Calculated properties

PBEsol gives the (10-11) surface of rhombohedral Ta$_{3}$Nb$_{4}$Co$_{6}$ (R-3m) (4.2 Å film) a net magnetization of 0.20 Bohr magnetons per atom.
PBEsol gives the neutral W self-interstitial (W$_\text{i}$) in orthorhombic Zr$_{3}$WN$_{6}$ (Cmc2$_{1}$) (40-atom cell, from the pure elements) a defect formation energy of 2.79 eV.
r2SCAN+SOC predicts that the (110) surface of Heusler TiPd$_{2}$Al (6.6 Å film) (remark: doubtful: it includes the strain energy of another functional's geometry) has a surface energy per unit area of 1.56 J/m^2.
rVV10 gives Sn5Te7 (P-3m1) an E$_{form}$ of -0.22 eV atom⁻¹.